Calculated properties

trigonal Al$_4$Mo$_2$O$_9$ (P$\bar{3}$c1, no. 165) by r2SCAN+U -> computed band gap 4.35 eV
tetragonal PbCu$_{15}$ZnGa$_8$Al$_7$Te$_{32}$ (P$\bar{4}$, no. 81) by HSEsol -> density 5.76 g/cm³, energy above competing phases 29 meV/atom
cubic NbNi$_6$Be (Pm$\bar{3}$m, no. 221) by DFT-r2SCAN -> energy of formation -0.21 eV/atom
Cu2NiAl (F-43m), (110) surface, no spin by DFT-r2SCAN -> surface energy 1.77 J/m2